Computed values

| Formula | Space group | Case | Functional | Remark | Result |
|---|---|---|---|---|---|
| trigonal MgCo6Si4Ge2 | P3m1, No. 156 | - | DFT (PBEsol) | - | near-Fermi-level density of states (DOS, window half-width ≈ 0.4 eV) 0.506 states/eV per atom |
| hexagonal SrIn2P2 | P6_3/mmc, No. 194 | -1.5% uniaxial deformation along [0001] | DFT (PBE) | - | m_e* 0.06 m0 |
| In2SeS | - | 2D sheet | DFT (PBEsol) | doubtful | CBM depth below vacuum 4.5 eV |
| GaB3N2P2 | Amm2 | - | DFT (PBEsol) | - | a 3.064 Å; unit-cell parameter b 6.120 Å; c-axis lattice parameter 8.819 Å; crystal density 3.858 g/cm^3; avg. NN distance r_NN 1.768 Å; shortest bond length from N to its first coordination sphere 1.619 Å |
| CdSiN2 | R3m | on the lattice of ZnSiN2 | DFT (PBEsol) | - | calculated E_g^dir 0.204 eV |
| CuCrTe2 | P-3m1 | - | rSCAN | - | near-Fermi-level density of states (DOS, window half-width ≈ 0.2 eV) 0.282 states/eV per atom; mean carrier speed at the Fermi energy 4.567 10⁵ m/s; spin polarization around the Fermi energy 68.23 %; largest atomic spin magnetic moment 3.392 μB |
| orthorhombic MgScLuGe2 | Cmmm, No. 65 | - | SevenNet-l3i5 (machine-learned potential) | - | formation enthalpy -0.7 eV per atom |
| RuNiAl2 | Pmn21 | - | r2SCAN+rVV10 | - | near-Fermi-level density of states (DOS, window half-width ≈ 0.2 eV) 0.503 states/eV per atom |